* Co$_{2}$TiSi$_{4}$O$_{12}$ (space group P$\bar{1}$), scheme: MBD-FI, parts: layers: HSE06+MBD-FI (on r²SCAN+U+rVV10's structures) exfoliation energy at the HSE06+MBD-FI level 10.5 meV Å⁻²
* Mo$_{8}$N$_{7}$ (space group P$\bar{6}$m2), spin-unpolarized: r2SCAN meta-GGA enthalpy of formation -0.41 eV/atom
* InGa3Te4 (space group P21/c): r²SCAN+rVV10 theoretical min. direct gap 0.52 eV
* BaGa(010) surface (space group Cmcm): r²SCAN+rVV10 vacuum work function 2.25 eV
* Mg$_{18}$Cd$_{5}$SnTe$_{24}$(110) surface (space group P2): r2SCAN meta-GGA (remark: may be polar) specific surface energy 0.44 J/m²
* Ti$_{16}$Ru$_{15}$Sb (space group R3m): r2SCAN meta-GGA crystallographic density D$_{x}$ 8.50 g/cm3, energy relative to the most stable decomposition products 69 meV/atom, atomization energy per atom 6.13 eV/atom, density of states at the Fermi level 0.19 per eV per atom
* Ti$_{5}$Re$_{3}$Cd$_{2}$ (space group P4mm): r²SCAN+rVV10 (remark: the magnetic order is undecided) maximum atomic magnetic moment μ$_{max}$ 0.55 μ_B, net magnetization 0.10 T, magnitude of the spin polarisation of the Fermi-level density of states 17 %, energy by which FM order is favored over the best competing order 0.0 meV per magnetic atom
* CaZr(AsO4)2 (space group I-4m2): HSE06 hybrid DFT mean atomic volume 12.3 A^3/atom
* Ag2HgSiSeS3 (space group Cm): r2SCAN meta-GGA crystallographic density D$_{x}$ 5.56 g/cm3, energy relative to the most stable decomposition products 29 meV/atom, atomization energy per atom 3.17 eV/atom
* InSb$_{2}$Se (space group P$\bar{1}$): G0W0 with spin-orbit coupling theoretical E$_{g}$ 0.96 eV
* LiZn$_{2}$InTe$_{4}$ (space group I$\bar{4}$2m): r²SCAN+rVV10 mean atomic volume 30.1 A^3/atom
* YSn$_{3}$(001) surface (space group Amm2): r2SCAN meta-GGA (remark: on the first side of (001), N next to Sn and Y, H to Y) E$_{ads}$(dissociated NH$_{3}$, adjacent fragments, r2SCAN) -0.28 eV